First-principles data

Compound; System; Theory; Remark; Result
silanol-terminated SiO2 (α-cristobalite, (101) face) with 4.9 single ≡Si–OH sites per nm²; "O atom (in C6H13O3V; bonded to V) of the adsorbed product of the step O-VO(OiPr)2* + H → O-VO(OiPr)(OCMe2)* + H2 (earlier: VO(OiPr)3 binds at O-H and loses OiPr as iPrOH), coverage 0.61 × 10¹⁴ cm⁻²"; r²SCAN ΔSCF on r²SCAN+rVV10 geometries; "its lab check passed, but had no case like this; the product may have lower forms"; "O 1s core ionization energy (relative to the vacuum level of the surface with no adsorbate, calibrated using one experimental peak) 535.70 eV; O 1s binding energy shift relative to the substrate peak -2.27 eV; O 1s CLS in the initial-state approximation, relative to the substrate peak -0.90 eV; final-state relaxation term in BE(O 1s) − BE(substrate O 1s) -1.37 eV"
amorphous Al2O3 surface with OH at an areal density of 7.2 nm⁻²; "surface O atom (bonded to 2 Al; 4.9 Å below the adsorbate-free surface's top heavy atom) beside reacted Zr(NEtMe)4 (turned into C12H33N4Zr (with H from the slab, on O)), coverage 0.45 × 10¹⁴ cm⁻²"; r²SCAN ΔSCF on r²SCAN+rVV10 geometries; "its lab check passed, but had no case like this; one small patch, and a learned potential made the glass; the surface is metastable, as it has a lower form; other products may be lower"; "O 1s core ionization energy (relative to the vacuum level of the surface with no adsorbate, calibrated using one experimental peak) 534.58 eV; O 1s binding energy shift relative to the substrate peak -1.45 eV; O 1s CLS in the initial-state approximation, relative to the substrate peak -1.33 eV; final-state relaxation term in BE(O 1s) − BE(substrate O 1s) -0.12 eV"
amorphous HfO2 surface with OH at an areal density of 6.7 nm⁻²; "surface O atom (bonded to H and Hf, and to Zr of the adsorbate; accepting an H bond from O; 1.7 Å below the adsorbate-free surface's top heavy atom) beside the adsorbed product of the step O-H* + ZrCp(NMe2)3 → O-Zr(C5H5)(NMe2)2* + HNMe2, coverage 0.84 × 10¹⁴ cm⁻²"; HSE06 ΔSCF on r²SCAN+rVV10 geometries; "its lab check passed, but had no case like this; one small patch, and a learned potential made the glass; the product may have lower forms"; "O 1s core ionization energy (relative to the vacuum level of the surface with no adsorbate, calibrated using one experimental peak) 535.86 eV; O 1s binding energy shift relative to the substrate peak 1.51 eV"
ZnO(0001) (wurtzite, hydroxylated, 5.6 bridging OH/nm²); "surface O atom (bonded to H and Zn, and to In of the adsorbate; 0.6 Å above the adsorbate-free surface's top heavy atom) beside the adsorbed product of the step O-H* + InCp → O-In* + CpH, coverage 0.92 × 10¹⁴ cm⁻²"; HSE06 ΔSCF on r²SCAN+rVV10 geometries; "its lab check passed, but had no case like this; the slab has an unscreened polarization field; the slab's own field lowers the top's lines by roughly 0.2 eV against the substrate's; the product may have lower forms"; "O 1s core ionization energy (relative to the vacuum level of the surface with no adsorbate, calibrated using one experimental peak) 534.39 eV; O 1s binding energy shift relative to the substrate peak 1.28 eV"